Computed values

| Compound | Case | Functional | Remark | Log10 of the net rate per site in s⁻¹, ignoring competing reactions (150 °C) | Log10 of the net rate per site in s⁻¹, ignoring competing reactions (250 °C) | Log10 of the net rate per site in s⁻¹, ignoring competing reactions (350 °C) |
|---|---|---|---|---|---|---|
| amorphous SiO2 surface bearing 4.1 OH groups per nm² | reaction O-H* + Zr(NMe2)4 → O-Zr(NMe2)3* + HNMe2 (Zr(NMe2)4 = tetrakis(dimethylamido)zirconium) at a full inhibitor layer of (dimethylamino)trimethylsilane (bound by SiMe3(NMe2) + H* → SiC3H9* + C2H7N; 2.8 per nm²), less one molecule per cell,, in-plane cell area 1.45 nm², pressure of the gas 10 Pa | transition-state theory on ωB97M-V//r2SCAN+rVV10 | not checked against measurements; from a constrained structure, not a true saddle; one patch of a glass that a learned potential made; the slab has a lower form; with estimated vibrations | 1.7 | 0.3 | -0.5 |